Simulation summary

Crystal; Case; Method; Magnetization integrated within the sphere around each topmost Fe atom [Bohr magnetons]
vivianite (Fe3(PO4)2·8H2O); (22-1) slab, top layer 2 H (out of FePOH2), then H, O2H (out of O3H2), O (out of OH), H (out of OH), OH (out of O3H2), FePO (out of FePOH2) and OH2; r2SCAN+U+rVV10; 3.40